Computed values

HSE06 hybrid DFT run on Cs2UO2Cl4 (No. 12), biaxially strained by +3% in the (010) plane finished: calculated E_g = 4.25 eV
BEEF-vdW run on Ta4Ir (No. 87) finished: average volume per atom = 17.4 Å³ per atom
HSE06+D3 run on C6Br6 (No. 14), biaxially strained by -1.5% in the (100) plane finished: calculated smallest direct gap = 3.675 eV, direction-averaged hole mass m_h (harmonic mean) = 2.181 m0, total energy per atom referenced to zero strain = 0.471 meV/atom, average of the two in-plane principal stresses (tension taken as positive) = -0.183 GPa
GW (G0W0 from PBEsol) run on Mg2PbZnTe4 (Pm), +0.5% uniaxial strain along [100] finished: calculated smallest direct gap = 2.034 eV, median energy of optical excitations = 4.763 eV